Simulation summary

r2SCAN+rVV10 predicts that LaSc2Te4 (Cmcm) has an electric field gradient V_zz at La of 10.6 ×10²¹ V/m², an EFG asymmetry (La) of 0.87, an unsigned quadrupole coupling constant (QCC) of La of 52.6 MHz, a highest NQR transition frequency for La of 10.4 MHz, an electric field gradient V_zz at Sc of -0.77 ×10²¹ V/m² and an EFG asymmetry (Sc) of 0.07.

DFT-r2SCAN gives Ba(H2PO4)2 (Pccn) a ∂E_g/∂p of 94.9 meV/GPa, a calculated V(dE_g/dV) of -3.19 eV, a calculated V(∂E_g^dir/∂V) of -3.19 eV and a bulk modulus B of 33.6 GPa.

DFT-r2SCAN predicts that La3Cu9Zn2 (Immm) has a ΔH_f of -0.17 eV atom⁻¹.

DFT-r2SCAN gives MgIn3Ga3 (R-3) (remark: elastically unstable) a C11 of 56.6 GPa, a C12 of 44.1 GPa, a C13 of 45.5 GPa, a C33 of 55.3 GPa, a C44 of -3.5 GPa and a C14 of -2.8 GPa.

DFT-r2SCAN predicts that CaNi3Ga2 (P6/mmm) has an unscreened plasma frequency of 4.85 eV, an rms electron group velocity at E_F of 6.88 ×10⁵ m/s, a ρ·λ of 15.6 ×10⁻¹⁶ Ω m², a min. plasma freq. of 2.62 eV, a plasma frequency along the direction where it is highest of 7.55 eV and a product of bulk resistivity and mean free path (ρ_0λ) along the optimal axis of 7.01 ×10⁻¹⁶ Ω m².

DFT-r2SCAN predicts that La3RhPd2Sn3 (P-62m) has an orbital-resolved DOS at E_F for La 5d (eV⁻¹ per La atom) of 0.40, an orbital-resolved DOS at E_F for La 4f (eV⁻¹ per La atom) of 0.051, an orbital-resolved DOS at E_F for Rh 4d (eV⁻¹ per Rh atom) of 0.25, an orbital-resolved DOS at E_F for Pd 4d (eV⁻¹ per Pd atom) of 0.094, an orbital-resolved DOS at E_F for Sn 5s (eV⁻¹ per Sn atom) of 0.013 and an orbital-resolved DOS at E_F for Sn 5p (eV⁻¹ per Sn atom) of 0.29.

r2SCAN+rVV10 gives RbKWS4 (P21/m) a cohesive energy including spin-orbit coupling of 4.28 eV atom⁻¹.

r2SCAN+rVV10 predicts that C17H12FN3OS2 (P-1) has an electric field gradient V_zz at O of -14.1 ×10²¹ V/m², an EFG asymmetry (O) of 0.15, an unsigned quadrupole coupling constant (QCC) of O of 8.75 MHz, a highest NQR transition frequency for O of 2.61 MHz, an electric field gradient V_zz at F of 27.1 ×10²¹ V/m² and an EFG asymmetry (F) of 0.19.

DFT-r2SCAN predicts that CaNiIO6 (P312) has an electron effective mass m_n* (density of states) of 2.8 m₀, an effective density of states in the conduction band at 300 K of 1.2e+20 cm^-3, a gap to the next-higher conduction band in the same spin channel of 0.08 eV, a spin splitting between the conduction band edges of 1.00 eV, a hole effective mass of 4.5 m₀ and an effective hole mass for density of states calculations of 3.7 m₀.

DFT-r2SCAN predicts that Ca2RuRhSi2 (P-4m2) has an ε′(633 nm) of 1.0 and an imaginary relative permittivity (2nk) at 633 nm of 15.

DFT-r2SCAN predicts that Pd5InSi (P4/mmm) has a ΔH_f of -0.61 eV atom⁻¹.

r2SCAN shifted to the HSE06 gap with spin–orbit coupling gives PbHBrF2 (P21/m) a static index of refraction (electronic only) of 2.06, an electronic contribution to the dielectric constant of 4.24, a refractive index at 589 nm of 2.14, a long-wavelength refractive-index anisotropy of 0.222, a birefringence at 589 nm of 0.275 and a V_d of 17.

r2SCAN+rVV10 predicts that Na2LiAsSe4 (I-4) has a mean atoms-in-molecules (AIM) charge on Na of 0.87 e, a mean atoms-in-molecules (AIM) charge on Li of 0.88 e, a mean atoms-in-molecules (AIM) charge on As of 0.67 e and a mean atoms-in-molecules (AIM) charge on Se of -0.82 e.

DFT-r2SCAN gives Li4Ca3Sn2N6 (C2/m) an electron effective mass m_n* (density of states) of 0.29 m₀, an effective density of states in the conduction band at 300 K of 4e+18 cm^-3, a ΔE to next CB of 2.03 eV, a hole effective mass of 1.0 m₀, an effective hole mass for density of states calculations of 1.9 m₀ and a valence-band effective DOS at 300 K of 6.3e+19 cm^-3.

DFT-r2SCAN predicts that Pb5Zr3Ti2O15 (Cmm2) has a mean atoms-in-molecules (AIM) charge on Pb of 1.40 e, a mean atoms-in-molecules (AIM) charge on Zr of 2.64 e, a mean atoms-in-molecules (AIM) charge on Ti of 2.30 e and a mean atoms-in-molecules (AIM) charge on O of -1.30 e.

r2SCAN+U gives MnVO4 (Cm) a shortest V–O distance of 1.67 Å and a shortest Mn–O distance of 1.87 Å.

r2SCAN+rVV10 predicts that C22H16AgN2O8S8 (P-1) has a ΔH_f of -0.06 eV atom⁻¹.

r2SCAN+rVV10 predicts that TlCuThTe3 (Cmcm) has a calculated minimum direct band gap of 1.41 eV and a calculated E_g^SOC of 1.26 eV.

DFT-r2SCAN predicts that K2PtNp3O12 (R-3m) has a ΔH_f of -2.46 eV atom⁻¹.

DFT-r2SCAN predicts that Ca2Rh5AgSi2 (P4/mbm) has an orbital-resolved DOS at E_F for Ca 3d (eV⁻¹ per Ca atom) of 0.17, an orbital-resolved DOS at E_F for Rh 4d (eV⁻¹ per Rh atom) of 0.53, an orbital-resolved DOS at E_F for Ag 4d (eV⁻¹ per Ag atom) of 0.096 and an orbital-resolved DOS at E_F for Si 3p (eV⁻¹ per Si atom) of 0.35.

DFT-r2SCAN predicts that Rh2IrPt (Pmmm) has a 4d-projected electron count per Rh site in the occupied bands of 8.2, a centre of gravity of the occupied Rh 4d states with respect to the Fermi energy of -3.14 eV, a 5d-projected electron count per Ir site in the occupied bands of 7.8, a centre of gravity of the occupied Ir 5d states with respect to the Fermi energy of -3.74 eV, a 5d-projected electron count per Pt site in the occupied bands of 8.8 and a centre of gravity of the occupied Pt 5d states with respect to the Fermi energy of -3.94 eV.

DFT-r2SCAN predicts that Ag9ZnAl2 (P4/mmm) has an orbital-resolved DOS at E_F for Ag 4d (eV⁻¹ per Ag atom) of 0.046, an orbital-resolved DOS at E_F for Zn 3d (eV⁻¹ per Zn atom) of 0.004 and an orbital-resolved DOS at E_F for Al 3p (eV⁻¹ per Al atom) of 0.60.

DFT-r2SCAN predicts that Sr6Ga2N (P21/c) has a mean Bader basin volume V_Bader of Sr of 25.3 Å³, a mean Bader basin volume V_Bader of Ga of 61.2 Å³ and a mean Bader basin volume V_Bader of N of 21.6 Å³.

DFT-r2SCAN gives SrMg2Zn2Si2 (R-3m) an unscreened Drude plasma frequency ħω_p of 4.96 eV, an unscreened plasma energy (minimum over polarisation directions) of 2.35 eV, a lowest-energy plasmon of 12.80 eV, an α_s (opaque sample) of 45 %, a luminous transmittance T_lum for a 10 nm thin film of 22 % and a bandwidth of hyperbolic dispersion of 0.00 eV.